First-principles data

formula & space group & system & functional & volume [Å³ per atom] \\
\hline
tetragonal AgHg2InS4 (silver mercury indium sulfide) & #121 & uniaxial [001] strain of +3% & PBEsol & 24.7 \\
tetragonal CdZn2S3 (cadmium zinc sulfide) & #119 & +1.5% (001) biaxial strain & PBEsol & 21.1 \\
tetragonal AsIn4PSb2 & #82 & - & LDA & 29.7 \\
monoclinic AgO3Se & #11 & - & PBEsol & 12.2 \\